Computed values

* glassy GaF3, reaction Ga(PMe3)2* + 3 F* → Ga vacancy + GaF3(PMe3)2(g) at a top Ga atom (originally bonded to 5 F), 1.39 nm² surface cell: rev-vdW-DF2//r²SCAN+rVV10 (remark: not checked against measurements; one site of one small amorphous model) desorption energy of the etch product 3.53 eV
* Ga2O3 in the amorphous phase, Ga atom (neighbours O at 1.83, 1.83 and 1.94 Å; H at 1.58 Å; nearest metal Ga at 3.05 Å; 1.58 Å from the defect) at an O vacancy holding one H (charge +1; as H on metal; the missing O was bonded to 3 Ga; nearest metals Ga at 1.9 Å, Ga at 2.2 Å, Ga at 2.6 Å, Ga at 2.7 Å and Ga at 2.9 Å): r²SCAN (remark: not checked against measurements; a learned potential made the glass; without the cell's charged background, about 0.2 eV higher per unit of positive charge; with the core hole its sign may differ) initial-state Ga 1s binding-energy shift (relative to its element's mean in the defect-free film) -0.05 eV, initial-state Ga 1s binding-energy shift (relative to the same atom without the defect) -0.11 eV
* Ge substituting for Mo in amorphous Mo2C, mean value over the sites sampled: r²SCAN (remark: not checked against measurements; a learned potential made the glass; sites were chosen for an easy hop of the host's atom) binding energy to a neighbouring Mo vacancy (positive if they attract) 0.08 eV
* monoclinic ZrO2 (P21/c), Cl on O's site next to Mg on Zr's site, charge 0, spin 1/2, on the O site with 3 Zr at a mean 2.09 Å, about C1 symmetry, nucleus: O with 3 Zr at 2.06 to 2.17 Å, 2.56 Å from the atom with the most spin: HSE06 (remark: this charge is never the stable one) principal ¹⁷O hyperfine value (smallest in size) -0.49 MHz, principal ¹⁷O hyperfine value (middle in size) -0.88 MHz, principal ¹⁷O hyperfine value (largest in size) -42.1 MHz, core-polarization part of the isotropic ¹⁷O hyperfine coupling 11.6 MHz
* amorphous indium-gallium oxide (1:5 In:Ga), O atom (bonded to 1 In and 2 Ga at 1.86 to 2.20 Å) (the higher in coupling of 2 such), non-defective cell, melt-quench realization 8: HSE06 on r²SCAN geometries (remark: such values missed their lab check; a learned potential made the glass) quadrupole coupling C_Q of ¹⁷O 5.06 MHz
* cubic La2O3 (Ia-3), interstitial Ag: DD-RSH-CAM (remark: a lower state may be missing; the carriers may be the host's own; a charge may not be stable; this method missed its lab check on levels) zero phonon line (electron capture at charge +2) 4.71 eV, relaxation energy (electron capture at charge +2) 1.46 eV, emission peak if radiative (electron capture at charge +2) 3.25 eV, emission width at 300 K (electron capture at charge +2) 0.73 eV
* gaseous InFBr2, name: dibromofluoroindium: G0W0@ωB97X-D3(BJ)//ωB97X-D3(BJ) binding energy of occupied level 1 (counted from the highest, with levels of like energy grouped) 11.4 eV
* Fe6 cluster adsorbed on clean MgO(100), lowest-energy isomer identified, without surface reaction: PBEsol (remark: the same calculation in r2SCAN+rVV10 missed its lab check; a larger cell may hold a lower, longer shape) energy to split into adsorbed clusters of 4 and 2 atoms 3.37 eV
* fluorine substituting for oxygen in amorphous InGaZnO4 with a low density of 4.75 g/cm³, substituting for O that had Zn neighbors at 1.95, 2.00 and 2.05 Å and one In at 2.06 Å, Fermi energy at the conduction band edge, with respect to ½F2 and ½O2: HSE06 (remark: a learned potential made the glass; not checked against measurements; one site in one model) formation energy (charge +1) -1.19 eV
* dissociation of Mo(NH3)P(PF3)* into MoP(PF3)* and NH3* on Mo/N-terminated β-Mo2N(001): harmonic transition-state theory on RPBE//rev-vdW-DF2 log10 of the forward rate constant in s⁻¹ (200 °C) 6.3, log10 of the forward rate constant in s⁻¹ (300 °C) 7.6, log10 of the forward rate constant in s⁻¹ (400 °C) 8.5
* SiH3N(CH3)2* → SiH2N(CH3)2* + H* on Cl-precovered, Si-terminated tetragonal WSi2(112) (8.0 Cl/nm²), surface cell area 1.24 nm²: harmonic transition-state theory on optB88-vdW//rev-vdW-DF2 (remark: the same calculation in rev-vdW-DF2 missed its lab check on clean surfaces' barriers; the layer has a lower arrangement that the search missed; the surface itself rearranges; may include a further rebuilding of the surface; may be too fast, as any rise to the separated fragments isn't counted) log10 of the reaction probability per collision from the gas (300 °C, if the layer doesn't block it) -14.5
* reaction Ru(dmbd)(CO)3* + O* → Ru(CH3C(CH2)C(CH2)CH2)(CO)3* + OH* on Ru(10-15) precovered with 5.9 O per nm², 1.69 nm² cell, dmbd: 2,3-dimethylbutadiene: RPBE//rev-vdW-DF2 (remark: the search may have missed a lower arrangement of the layer; the clean surface was searched harder than the layer; it binds differently on the clean surface; the clean surface's cell may differ in width) energy of the transition state less that on the clean surface, both relative to the gas 2.28 eV
* amorphous gallium-zinc oxide (1:2 Ga:Zn), O atom (bonded to 1 Ga and 3 Zn; 3.35 Å from the defect) at interstitial H (charge -1; as H on metal; nearest metals Zn at 1.6 Å, Zn at 1.7 Å, Zn at 2.0 Å, Zn at 2.7 Å and Zn at 3.4 Å): r²SCAN (remark: such values missed their lab check; a learned potential made the glass; usually not the lowest form at this charge) quadrupole coupling C_Q of ¹⁷O 4.08 MHz, field-gradient asymmetry η 0.71
* sapphire (aluminum oxide), Cr substituting for Al, charge -2, spin 5/2, about C3 symmetry, nucleus: Al with 6 O at 1.80 to 2.10 Å, 2.87 Å from the atom with the most spin, mean of 3 alike: r²SCAN on HSE06 geometries (remark: the sign means little, as η is near 1) quadrupole coupling eQVzz/h of ²⁷Al -3.21 MHz
* zinc(II) oxide, Pd substituting for Zn, charge +1, spin 3/2, about C3v symmetry, nucleus: Zn with 4 O at 1.96 to 2.01 Å, 3.29 Å from the atom with the most spin, mean of 3 alike: r²SCAN on HSE06 geometries (remark: the isotropic part lacks core polarization) isotropic ⁶⁷Zn hyperfine coupling a -1.79 MHz, axial ⁶⁷Zn hyperfine coupling b (A∥ = a + 2b) -0.32 MHz
* amorphous In-Zn oxide (In:Zn = 1:2), O atom (bonded to 3 In at 2.10 to 2.19 Å), defect-free, quenched sample 6: r²SCAN (remark: such values missed their lab check; a learned potential made the glass) quadrupole coupling C_Q of ¹⁷O 3.50 MHz, field-gradient asymmetry η 0.75
* the aqueous cleavage of the Si-N bond of Si(CH2SiH3)(OH)2-NHSiH3 (a cluster model of SiCN) by HO2⁻ (keeping its O-O bond), 3 further explicit waters, etchant at 1 mol/L, associative path: LC-ωPBE-D3(BJ)/SMD//B3LYP-D4 (remark: this method missed its lab check; ωB97M-V's Si-N barriers are far below those from measured etch rates) Gibbs energy barrier at 25 °C (largest rise from the reactants or any minimum reached first) 60.3 kJ/mol, log10 of the Eyring rate per bond in s⁻¹ (25 °C, 1 mol/L of etchant) 2.2
* a-InGaZnO (In:Ga:Zn = 4:1:1), In atom (bonded to 4 O; 3.02 Å from the defect) at interstitial H (charge +1; as a hydroxyl; nearest metals In at 2.5 Å, Zn at 2.5 Å, In at 2.6 Å, In at 2.8 Å and In at 3.0 Å): LAK on r²SCAN geometries (remark: such values missed their lab check, which had only other elements; a learned potential made the glass; the sign means little, as η is near 1) quadrupole coupling C_Q of ¹¹⁵In -181 MHz
* hafnium–thallium neutral-atom pair in isolation, lowest state found, referenced to the free atoms: scalar-relativistic PBE0 (remark: not checked against measurements; lacks spin-orbit coupling, which matters here) interaction energy (1.2 Å apart) 134.8 eV, interaction energy (1.3 Å apart) 89.10 eV, interaction energy (1.4 Å apart) 59.62 eV, interaction energy (1.5 Å apart) 40.28 eV, interaction energy (1.6 Å apart) 27.30 eV, interaction energy (1.8 Å apart) 11.98 eV
* orthorhombic titanium monosilicide (#62), (110) slab, Ti atom 1.36 Å below the outermost atom of a 15.9 Å FeB-type slab (b < c < a), relaxed in 1×1, cleaved between planes 0.47 Å apart, Ti-terminated on both faces: r²SCAN outward displacement from the bulk site -0.05 Å, lateral displacement from the bulk site 0.06 Å, Bader charge 1.24 e, shortest Ti-Si distance 2.542 Å
* diamond-cubic Ge (Fd-3m), Ir on Ge's site, neutral, 1 unpaired electron: r²SCAN displacement of Ir from the lattice site 0.05 Å
* a 4-atom Nb cluster on bare GaN(10-10), unreacted with the surface: rev-vdW-DF2 (remark: the same calculation in r2SCAN+rVV10 missed its lab check; the flat form isn't level) energy of the heaped or upright form less the flat-lying form 1.46 eV
* InP(110) clean surface, reaction MeOH → OMe* + H* (dissociative adsorption), 1.47 nm² surface cell: RPBE//r²SCAN+rVV10 (remark: not checked against measurements) adsorption energy before reaction (negative if bound) -0.41 eV, reaction energy (from the separated reactants to the product) 0.06 eV
* amorphous In-Zn oxide (In:Zn = 2:1), O atom (bonded to 2 In and 2 Zn at 1.97 to 2.24 Å), defect-free, quenched sample 3: r²SCAN (remark: such values missed their lab check; a learned potential made the glass; the sign means little, as η is near 1) quadrupole coupling C_Q of ¹⁷O 1.78 MHz, field-gradient asymmetry η 0.97